Simulation summary

reaction of adsorbed CH3OH with adsorbed F to give adsorbed CH3O and adsorbed HF on Mo(110) pre-covered with 10.7 F atoms per nm², surface cell area 1.12 nm² / optB88-vdW//rev-vdW-DF2 (remark: the same calculation in rev-vdW-DF2 missed its lab check on clean surfaces' barriers; the layer has a lower arrangement that the search missed) / change in transition-state energy from the clean surface, with both energies relative to the gas: -0.13 eV
Langmuir–Hinshelwood step H2* + O* → OH* + H* on the (0001) surface of Ru precovered with 11.8 O per nm², surface cell area 1.02 nm² / rev-vdW-DF2 (remark: this method missed its lab check on clean surfaces' barriers; it binds differently on the clean surface) / change in transition-state energy from the clean surface, with both energies relative to the gas: 1.39 eV
surface reaction H2O_ad → OH_ad + H_ad on Si-terminated MoSi2(112) (tetragonal phase) in the presence of 7.3 coadsorbed O per nm², surface cell area 1.24 nm² / r²SCAN+rVV10//rev-vdW-DF2 (remark: the same calculation in rev-vdW-DF2 missed its lab check on clean surfaces' barriers; the layer has a lower arrangement that the search missed; the barrier may be too high, as the path starts above the reactants' lowest state; the surface itself rearranges; counts from the reactant's rearranged layer; the top may be too high, as its layer is in a higher form than the reactant's; may include a further rebuilding of the surface) / change in transition-state energy from the clean surface, with both energies relative to the gas: 0.29 eV
surface reaction BH3* → BH2* + H* over Rh(111) in the presence of 1.3 adsorbed acac groups per nm², 1.57 nm² cell, acac: acetylacetonate / r²SCAN+rVV10//rev-vdW-DF2 (remark: the same calculation in rev-vdW-DF2 missed its lab check on clean surfaces' barriers; the slab's lower magnetic state isn't used; the clean surface's cell may differ in width) / change in transition-state energy from the clean surface, with both energies relative to the gas: 0.03 eV
reaction Ir(EtCp)(cod)* → Ir(cyclo[C(CHCH3)CHCHCHCH])(cod)* + H* on Ir(111) precovered with 3.7 NH per nm², 1.61 nm² cell, cod: 1,5-cyclooctadiene / r²SCAN+rVV10//rev-vdW-DF2 (remark: the same calculation in rev-vdW-DF2 missed its lab check on clean surfaces' barriers; the search may have missed a lower arrangement of the layer; it binds differently on the clean surface) / change in transition-state energy from the clean surface, with both energies relative to the gas: 0.67 eV